Computed values

oxygen vacancy with 2 incorporated hydrogen atoms near the interface of amorphous HfO₂ on amorphous SiO₂, at a depth of 0.3 Å in amorphous HfO₂ from interface 1 by hybrid DFT (HSE06) (remark: one site in one model; this method missed its lab check) => isotropic part of the 177Hf hyperfine tensor at the atom with the largest spin, charge state +1 36.4 MHz